| Compound | Space group | System | Functional | Remark | Phonon frequency (below which 50% of the heat is carried) [THz] | Phonon mean free path (below which 50% of the heat is carried) [nm] |
|---|---|---|---|---|---|---|
| ZB InP | - | oxygen incorporated on the phosphorus sublattice, charge 0, 1 unpaired e⁻, defect conc. 1E20/cm³, temp. 300 K, BTE-RTA | r2SCAN + T-matrix and Boltzmann transport | this method missed its lab check; leaves out scattering by the defect's spin or reorientation | 1.4 | 490 |
| wurtzite ZnO | - | fluorine incorporated on the oxygen sublattice, defects of charge +1 at 1×10²⁰ cm⁻³, 300 K, single-mode relaxation time approximation, no scattering by free electrons or holes | PBEsol (partly with r2SCAN force constants) + T-matrix and Boltzmann transport | the same calculation in r2SCAN missed its lab check on dopants that give free carriers; the defect's scattering is probably a little low | 1.9 | 150 |
| monoclinic HfO2 | P21/c | aluminum incorporated on the hafnium sublattice, defects of charge -1 at 1×10²⁰ cm⁻³, 300 K, single-mode relaxation time approximation, no scattering by free electrons or holes | HSE06 (partly with r2SCAN force constants) + T-matrix and Boltzmann transport | the same calculation in r2SCAN missed its lab check on dopants that give free carriers; the defect's scattering is probably a little low; the host's anharmonic force constants fit less well than usual | 2.1 | 40 |
| 4H-SiC | - | palladium incorporated on the silicon sublattice, 4H structure, defects on Si(h) at 1 × 10²⁰ cm⁻³, charge -1, 3 unpaired spins, phonon scattering by carriers excluded, 300 K, BTE-RTA | r2SCAN + T-matrix and Boltzmann transport | this method missed its lab check on dopants that give free carriers; the defect's scattering is probably a little low; leaves out scattering by the defect's spin or reorientation | 2.6 | 1000 |
| C | Fd-3m | beryllium substitutional, defects of charge -2 at 1×10²⁰ cm⁻³, 300 K, single-mode relaxation time approximation, no scattering by free electrons or holes | r2SCAN + T-matrix and Boltzmann transport | this method missed its lab check on dopants that give free carriers | 9.5 | 750 |
| β-Si3N4 | - | tin incorporated on the silicon sublattice, BTE-RTA, T = 300 K, n_def = 1 × 10^20 cm^-3, charge q = -2, Sn relaxed into a vacancy–Sn_i-like complex, phonon–electron scattering omitted | r2SCAN + T-matrix and Boltzmann transport | this method missed its lab check on dopants that give free carriers; the defect's scattering is probably a little low; this method makes the pure crystal's conductivity far too high | 3.4 | 120 |
| zinc-blende BAs | - | magnesium interstitial, defects of charge +2 at 1×10²⁰ cm⁻³, 300 K, single-mode relaxation time approximation, no scattering by free electrons or holes | PBEsol (partly with r2SCAN force constants) + T-matrix and Boltzmann transport | the same calculation in r2SCAN missed its lab check on dopants that give free carriers; from a small supercell, whose images affect the defect strongly | 2.8 | 570 |
| diamond-cubic Ge | Fd-3m | lithium interstitial, defects of charge +1 at 1×10²⁰ cm⁻³, 300 K, single-mode relaxation time approximation, no scattering by free electrons or holes | PBEsol (partly with r2SCAN force constants) + T-matrix and Boltzmann transport | the same calculation in r2SCAN missed its lab check on dopants that give free carriers; the host's gap nearly or wholly closes in this functional | 1.2 | 510 |
| cubic BN | - | aluminum interstitial, defects of charge +3 at 1×10²⁰ cm⁻³, 300 K, single-mode relaxation time approximation, no scattering by free electrons or holes | PBEsol (partly with r2SCAN force constants) + T-matrix and Boltzmann transport | the same calculation in r2SCAN missed its lab check on dopants that give free carriers; the defect's scattering is probably a little low | 4.7 | 780 |
| ZnInGaO4 | R3m | phosphorus incorporated on the oxygen sublattice, ordered model, (3 Ga + 1 Zn)-coordinated O site, charge +1, P relaxed off the site, no free-carrier scattering, 1e20 defects/cm³, 300 K, relaxation-time approximation | PBEsol (partly with r2SCAN force constants) + T-matrix and Boltzmann transport | the same calculation in r2SCAN missed its lab check on dopants that give free carriers; the defect's scattering is probably a little low; the real, disordered material conducts heat much less well | 1.3 | 280 |
| bixbyite In2O3 | Ia-3 | magnesium incorporated on the indium sublattice, indium site of C2 point symmetry, charge q = +1, scattering from mobile carriers omitted, [defect] = 1 × 10²⁶ m⁻³, temperature 300 K, relaxation-time approx. | PBEsol (partly with r2SCAN force constants) + T-matrix and Boltzmann transport | the same calculation in r2SCAN missed its lab check on dopants that give free carriers; the defect's scattering is probably a little low | 1.3 | 120 |
| alpha-Al2O3 | R-3c | palladium incorporated on the aluminum sublattice, defects of charge +1 at 1×10²⁰ cm⁻³, 300 K, single-mode relaxation time approximation, no scattering by free electrons or holes | HSE06 (partly with r2SCAN force constants) + T-matrix and Boltzmann transport | the same calculation in r2SCAN missed its lab check on dopants that give free carriers; the defect's scattering is probably a little low | 4.2 | 46 |
| 2H-AlN | - | indium incorporated on the aluminum sublattice, defect charge q = 0, n_def = 1 × 10^20 cm^-3, T = 300 K, RTA solution | r2SCAN + T-matrix and Boltzmann transport | this method missed its lab check | 6.4 | 64 |
| wurtzite GaN | P63mc | Hg on Ga's site, charge -1, no free-carrier scattering, 1e20 defects/cm³, 300 K, relaxation-time approximation | r2SCAN + T-matrix and Boltzmann transport | this method missed its lab check on dopants that give free carriers; the defect's scattering is probably a little low | 3.8 | 130 |
| rutile GeO2 | P42/mnm | F on O's site, charge +1, no free-carrier scattering, 1e20 defects/cm³, 300 K, relaxation-time approximation | PBEsol (partly with r2SCAN force constants) + T-matrix and Boltzmann transport | the same calculation in r2SCAN missed its lab check on dopants that give free carriers; the defect's scattering is probably a little low | 3.8 | 60 |
| zinc-blende AlAs | F-43m | W on Al's site, charge +1, 2 unpaired electrons, no free-carrier scattering, 1e20 defects/cm³, 300 K, relaxation-time approximation | HSE06 (partly with r2SCAN force constants) + T-matrix and Boltzmann transport | the same calculation in r2SCAN missed its lab check on dopants that give free carriers; the defect's scattering is probably a little low; leaves out scattering by the defect's spin or reorientation | 2.5 | 87 |